Calculated properties

3R-MoSe2 [No. 160], +1% biaxial strain in the (0001) plane, other dimensions held by rev-vdW-DF2 → energy difference ΔE with respect to the unstrained lattice 2.537 meV/atom, avg. in-plane stress (+ = tension) 2.112 GPa
trigonal Zr2InS3 [No. 164], -0.8% biaxial strain in the (10-10) plane by PET-OMAD-S (machine-learned potential) → energy difference ΔE with respect to the unstrained lattice 0.569 meV/atom, avg. in-plane stress (+ = tension) -0.599 GPa
rhombohedral InGaAl2Se6 [No. 146], +2.4% biaxial strain in the (0001) plane by GGA-PBE → energy difference ΔE with respect to the unstrained lattice 10.56 meV/atom, avg. in-plane stress (+ = tension) 3.058 GPa
AlBNAs [P-6m2], +1% biaxial strain in the (0001) plane by DFT-LDA → energy difference ΔE with respect to the unstrained lattice 5.064 meV/atom, avg. in-plane stress (+ = tension) 5.333 GPa
alpha-PbO [No. 129], -1% biaxial strain in the (001) plane by rev-vdW-DF2 → energy difference ΔE with respect to the unstrained lattice 1.477 meV/atom, avg. in-plane stress (+ = tension) -1.090 GPa
monoclinic ordered SnS0.5Te0.5 [No. 8], -1% uniaxial strain along [100] by GGA-PBE → energy difference ΔE with respect to the unstrained lattice 0.375 meV/atom, σ_uniaxial (tensile > 0) -0.282 GPa
galena (PbS) [No. 225], +1.5% uniaxial strain along [001], other dimensions held by GGA-PBE → energy difference ΔE with respect to the unstrained lattice 2.265 meV/atom, σ_uniaxial (tensile > 0) 1.717 GPa
pyrochlore-type La2Zr2O7, +3% uniaxial strain along [001] by PET-MAD-S 1.6 (machine-learned potential) → energy difference ΔE with respect to the unstrained lattice 7.987 meV/atom, σ_uniaxial (tensile > 0) 6.041 GPa
orthorhombic Si7C [No. 38], -3.6% biaxial strain in the (001) plane by Tersoff (force field) → energy difference ΔE with respect to the unstrained lattice 27.83 meV/atom, avg. in-plane stress (+ = tension) -7.401 GPa
orthorhombic Cu2NiSn [No. 59], +3% biaxial strain in the (001) plane by PET-MAD-S 1.6 (machine-learned potential) → energy difference ΔE with respect to the unstrained lattice 13.50 meV/atom, avg. in-plane stress (+ = tension) 5.011 GPa
trigonal NiAgIn [No. 156], +1% uniaxial strain along [1-100] by CHGNet 0.3.0 (machine-learned potential) → energy difference ΔE with respect to the unstrained lattice -0.348 meV/atom, σ_uniaxial (tensile > 0) -0.484 GPa
GeSc2Se2Te2 [Imm2], -3% biaxial strain in the (001) plane, other dimensions held by DFT-LDA → energy difference ΔE with respect to the unstrained lattice 28.77 meV/atom, avg. in-plane stress (+ = tension) -6.479 GPa
hexagonal ordered W0.5Mo0.5S2 [No. 187], +1.5% biaxial strain in the (0001) plane by GFN1-xTB (tight binding) (remark: doubtful: it relaxed to a cell whose proportions differ from the given one's by over 8%) → energy difference ΔE with respect to the unstrained lattice 5.030 meV/atom, avg. in-plane stress (+ = tension) 3.035 GPa
trigonal Au2SrSnO4 [No. 164], +1.2% biaxial strain in the (10-10) plane by DFT-LDA → energy difference ΔE with respect to the unstrained lattice 2.293 meV/atom, avg. in-plane stress (+ = tension) 1.833 GPa
rhombohedral ordered MnS0.5Se0.5 [No. 166], +1.5% biaxial strain in the (0001) plane by SevenNet-0 (machine-learned potential) → energy difference ΔE with respect to the unstrained lattice 3.209 meV/atom, avg. in-plane stress (+ = tension) 1.835 GPa
MoS2, sheet, +0.5% uniaxial strain along a shortest lattice vector by DFT-LDA → energy difference ΔE with respect to the unstrained lattice 0.312 meV/atom, uniaxial stress as force per unit width (positive for tension) 0.695 N/m
trigonal FeMoPBi [No. 156], +1.12% shear strain between [0001] and [1-100] by SCAN (remark: doubtful: it includes the strain energy of another functional's geometry) → energy difference ΔE with respect to the unstrained lattice 0.737 meV/atom
tetragonal La2Mn2O3Se2 [No. 139], -2% uniaxial strain along [100] by MACE-MPA-0 (machine-learned potential) → energy difference ΔE with respect to the unstrained lattice 2.806 meV/atom, σ_uniaxial (tensile > 0) -2.455 GPa
BIBO (BiB3O6), -2.4% uniaxial strain along [001] by GGA-PBE (remark: doubtful: it relaxed to a cell whose proportions differ from the given one's by over 8%) → energy difference ΔE with respect to the unstrained lattice 2.404 meV/atom, σ_uniaxial (tensile > 0) -2.649 GPa
wüstite (FeO), +4.5% uniaxial strain along [111] by CHGNet 0.3.0 (machine-learned potential) → energy difference ΔE with respect to the unstrained lattice 4.412 meV/atom, σ_uniaxial (tensile > 0) 3.626 GPa
byströmite (MgSb2O6), +3% biaxial strain in the (001) plane by PET-OMat-S+D3(BJ) (machine-learned potential) → energy difference ΔE with respect to the unstrained lattice 18.78 meV/atom, avg. in-plane stress (+ = tension) 8.328 GPa
hexagonal AlTiGeN [No. 187], -3% biaxial strain in the (0001) plane, other dimensions held by rev-vdW-DF2 → energy difference ΔE with respect to the unstrained lattice 20.87 meV/atom, avg. in-plane stress (+ = tension) -7.089 GPa
tetragonal ordered Ta0.5Nb0.5Ru3 [No. 123], +1.2% shear strain between [001] and [110] by PET-OMAD-S (machine-learned potential) → energy difference ΔE with respect to the unstrained lattice 1.050 meV/atom, shear stress component 1.951 GPa
hexagonal Nb5N6 [No. 193], +3% biaxial strain in the (0001) plane, other dimensions held by MACE-MPA-0 (machine-learned potential) → energy difference ΔE with respect to the unstrained lattice 41.48 meV/atom, avg. in-plane stress (+ = tension) 18.21 GPa
monoclinic ordered Si0.5Ge2.5N4 [No. 6], -1% uniaxial strain along [010] by GGA-PBEsol → energy difference ΔE with respect to the unstrained lattice 1.551 meV/atom, σ_uniaxial (tensile > 0) -4.000 GPa
WMo [Cmmm], +2% biaxial strain in the (010) plane by EAM (force field) → energy difference ΔE with respect to the unstrained lattice 18.98 meV/atom, avg. in-plane stress (+ = tension) 9.228 GPa
CeLaTe6, isolated sheet, +1% biaxial strain in its plane by PET-OMat-S (machine-learned potential) → energy difference ΔE with respect to the unstrained lattice 2.707 meV/atom, avg. in-plane σ2D (tension > 0) 1.738 N/m
orthorhombic ordered InTe0.5S0.5 [No. 69], -1.6% biaxial strain in the (001) plane by PET-MAD-S 1.6 (machine-learned potential) → energy difference ΔE with respect to the unstrained lattice 2.564 meV/atom, avg. in-plane stress (+ = tension) -0.862 GPa
1T-SnSe2 [P-3m1], +5.4% shear strain between [1-100] and [0001] by rev-vdW-DF2 → energy difference ΔE with respect to the unstrained lattice 2.025 meV/atom, shear stress component 0.421 GPa
PbZrO3 [P4mm], +3.6% biaxial strain in the (100) plane by r²SCAN → energy difference ΔE with respect to the unstrained lattice 23.55 meV/atom, avg. in-plane stress (+ = tension) 6.360 GPa
Pt3Zn3Sn2 [Pmm2], -2% uniaxial strain along [100] by MACE-MPA-0 (machine-learned potential) → energy difference ΔE with respect to the unstrained lattice 0.688 meV/atom, σ_uniaxial (tensile > 0) -0.615 GPa
rhombohedral ordered Sn0.5Ge0.5Te [No. 166], +1.6% biaxial strain in the (0001) plane by PET-OMat-S (machine-learned potential) → energy difference ΔE with respect to the unstrained lattice 2.990 meV/atom, avg. in-plane stress (+ = tension) 0.954 GPa